Computed values

r2SCAN meta-GGA run on Ba2CuGeSi2 [Fmmm] finished: 450 nm reflectance = 39 %, 550 nm reflectance = 43 %, 633 nm reflectance = 40 %, 650 nm reflectance = 39 %
r2SCAN meta-GGA run on tetragonal Y4CON2 [No. 139] finished: 450 nm reflectance = 26 %, 550 nm reflectance = 26 %, 633 nm reflectance = 26 %, 650 nm reflectance = 27 %